Simulation summary

[r2SCAN+U] monoclinic iron chromium oxide (Fe2CrO5) (C2/c, No. 15): shear modulus = 88.1 GPa, elastic modulus = 231 GPa, Poisson ratio = 0.31, calculated density = 4.99 g/cm3, K = 202 GPa, elastic anisotropy index Aᵁ = 0.29
[DFT (r2SCAN)] orthorhombic Nd2NCl3 (Pbcn, No. 60): shear modulus = 24.2 GPa, elastic modulus = 63.4 GPa, Poisson ratio = 0.31, calculated density = 4.67 g/cm3, K = 55.7 GPa, elastic anisotropy index Aᵁ = 1.1
[DFT (r2SCAN)] cubic intermetallic Sc4FeGa12 (Im-3m, No. 229): shear modulus = 50.7 GPa, elastic modulus = 128 GPa, Poisson ratio = 0.27, calculated density = 6.28 g/cm3, K = 91.7 GPa, elastic anisotropy index Aᵁ = 0.04
[r2SCAN+U] triclinic cobalt rhodium fluoride (CoRhF6) (P-1, No. 2): shear modulus = 30.3 GPa, elastic modulus = 72.2 GPa, Poisson ratio = 0.19, calculated density = 4.72 g/cm3, K = 36.0 GPa, elastic anisotropy index Aᵁ = 2.8
[DFT (r2SCAN)] La2C2Cl (C2/c): shear modulus = 28.1 GPa, elastic modulus = 72.3 GPa, Poisson ratio = 0.29, calculated density = 5.31 g/cm3, K = 56.4 GPa, elastic anisotropy index Aᵁ = 1.1
[DFT (r2SCAN)] rhombohedral hafnium niobium carbide (Hf4NbC5) (R-3m, No. 166): shear modulus = 204 GPa, elastic modulus = 484 GPa, Poisson ratio = 0.19, calculated density = 11.8 g/cm3, K = 259 GPa, elastic anisotropy index Aᵁ = 0.02
[DFT (r2SCAN)] tetragonal intermetallic Sr2Ag3InGa4 (P-4m2, No. 115): shear modulus = 25.1 GPa, elastic modulus = 66.0 GPa, Poisson ratio = 0.32, calculated density = 6.63 g/cm3, K = 59.6 GPa, elastic anisotropy index Aᵁ = 0.35
[DFT (r2SCAN)] monoclinic intermetallic Ca3Ag2Ga4 (C2/m, No. 12): shear modulus = 34.6 GPa, elastic modulus = 85.6 GPa, Poisson ratio = 0.24, calculated density = 5.22 g/cm3, K = 51.3 GPa, elastic anisotropy index Aᵁ = 0.39